DD-r²SCAN run on m-HfO2, Sc_Hf-V_O complex, on the O site with 3 Hf neighbours at a mean 2.08 Å, net spin 1 μB at charge +2 and 0 μB at charge +1 (remark: the host also self-traps holes; from an extrapolated curve; such barriers missed their lab check, and real ones can be far lower) finished: classical hole capture barrier at charge +1 from the configuration coordinate diagram = 0.06 eV, hole capture barrier from Marcus theory (initial charge state +1) = 0.08 eV
HISS run on α-Al2O3 (R-3c), Mo_Al, net spin 2 μB at charge +1 and 3 μB at charge 0 (remark: such barriers missed their lab check, and real ones can be far lower) finished: classical hole capture barrier at charge 0 from the configuration coordinate diagram = 1.73 eV, hole capture barrier from Marcus theory (initial charge state 0) = 1.60 eV
hybrid DFT (HSE06) run on A-type La2O3, C_O, net spin 0 μB at charge +4 and 1 μB at charge +3, in a metastable form at charge +4 (remark: one charge is never the lowest (negative U); the host also self-traps holes; such barriers missed their lab check, and real ones can be far lower) finished: classical hole capture barrier at charge +3 from the configuration coordinate diagram = 0.39 eV, hole capture barrier from Marcus theory (initial charge state +3) = 0.39 eV
hybrid DFT (HSE06) run on zinc-blende GaAs (F-43m), O on As's site, net spin 0 μB at charge +1 and 1 μB at charge 0 (remark: one charge is never the lowest (negative U); such barriers missed their lab check, and real ones can be far lower) finished: classical electron capture barrier at charge +1 from the configuration coordinate diagram = 0.00 eV, activation barrier for capture of an electron at charge +1, Marcus model = 0.00 eV, classical hole capture barrier at charge 0 from the configuration coordinate diagram = 0.32 eV, hole capture barrier from Marcus theory (initial charge state 0) = 0.30 eV
DD-r²SCAN run on InGaZnO4 (P2/m), Li_Zn-Li_Zn complex, with its cations ordered, net spin 0 μB at charge 0 and 1 μB at charge -1, in a metastable form at charge -1 (remark: one vibration describes it poorly; from an extrapolated curve; such barriers missed their lab check, and real ones can be far lower) finished: classical electron capture barrier at charge 0 from the configuration coordinate diagram = 0.39 eV
HISS run on BN (F-43m), interstitial N, net spin 1 μB at charge 0 and 0 μB at charge -1 (remark: such barriers missed their lab check, and real ones can be far lower) finished: classical electron capture barrier at charge 0 from the configuration coordinate diagram = 1.53 eV, activation barrier for capture of an electron at charge 0, Marcus model = 1.72 eV
HISS run on wurtzite AlN (P63mc), Os on Al's site, net spin 2 μB at charge +3 and 1 μB at charge +2 (remark: such barriers missed their lab check, and real ones can be far lower) finished: classical hole capture barrier at charge +2 from the configuration coordinate diagram = 0.00 eV, hole capture barrier from Marcus theory (initial charge state +2) = 0.00 eV
DFT (r2SCAN) run on HfZrO4 (Pc), N_O, on the O site with 2 Hf + 1 Zr neighbours at a mean 2.11 Å, net spin 1 μB at charge 0 and 0 μB at charge -1, in a metastable form at charge -1 (remark: one charge is never the lowest (negative U); the host also self-traps holes; from an extrapolated curve; such barriers missed their lab check, and real ones can be far lower) finished: classical hole capture barrier at charge -1 from the configuration coordinate diagram = 0.05 eV
HISS run on β-Ga2O3, Se_O, on the O site with 4 Ga neighbours at a mean 2.01 Å, net spin 0 μB at charge +4 and 1 μB at charge +3, in a metastable form at charge +3 (remark: it has rearranged away from the named sites; one charge is never the lowest (negative U); an unsure charge correction; the host also self-traps holes; such barriers missed their lab check, and real ones can be far lower) finished: classical hole capture barrier at charge +3 from the configuration coordinate diagram = 0.09 eV
DFT (r2SCAN) run on Si2N2O (Cmc21), Sc on Si's site, net spin 1 μB at charge 0 and 0 μB at charge -1 (remark: from an extrapolated curve; such barriers missed their lab check, and real ones can be far lower) finished: classical hole capture barrier at charge -1 from the configuration coordinate diagram = 0.01 eV, hole capture barrier from Marcus theory (initial charge state -1) = 0.02 eV
HISS run on rutile (TiO2), Au_Ti, net spin 1 μB at charge 0 and 0 μB at charge -1, in a metastable form at charge 0 and -1 (remark: one charge is never the lowest (negative U); depends on the cell's size; a lower state was found; from an extrapolated curve; such barriers missed their lab check, and real ones can be far lower) finished: classical electron capture barrier at charge 0 from the configuration coordinate diagram = 0.23 eV
HISS run on rutile SnO2 (P42/mnm), Ca on Sn's site, net spin 1 μB at charge -1 and 0 μB at charge -2 (remark: from an extrapolated curve; such barriers missed their lab check, and real ones can be far lower) finished: classical hole capture barrier at charge -2 from the configuration coordinate diagram = 0.05 eV
DFT (r2SCAN) run on baddeleyite (ZrO2), Cu_Zr, net spin 0 μB at charge -1 and 1 μB at charge -2 (remark: the spin is unsure; such barriers missed their lab check, and real ones can be far lower) finished: classical electron capture barrier at charge -1 from the configuration coordinate diagram = 1.03 eV, activation barrier for capture of an electron at charge -1, Marcus model = 1.10 eV
DFT (r2SCAN) run on GaN, Li_Ga-Zn_Ga complex, net spin 1 μB at charge -2 and 0 μB at charge -3 (remark: the pair isn't bound at some charges; such barriers missed their lab check, and real ones can be far lower) finished: classical electron capture barrier at charge -2 from the configuration coordinate diagram = 0.03 eV, activation barrier for capture of an electron at charge -2, Marcus model = 0.05 eV
HISS run on ZnO, As_O, net spin 2 μB at charge +1 and 1 μB at charge 0 (remark: the carrier changes its orbital on the way; from an extrapolated curve; such barriers missed their lab check, and real ones can be far lower) finished: classical electron capture barrier at charge +1 from the configuration coordinate diagram = 0.22 eV, classical hole capture barrier at charge 0 from the configuration coordinate diagram = 0.49 eV
DD-r²SCAN run on 4H-SiC (P63mc), Ge_Si-Mg_Si complex, on the hexagonal site of Si and the quasi-cubic site of Si, net spin 1 μB at charge -1 and 0 μB at charge -2 (remark: the pair isn't bound at some charges; from an extrapolated curve; such barriers missed their lab check, and real ones can be far lower) finished: classical hole capture barrier at charge -2 from the configuration coordinate diagram = 0.94 eV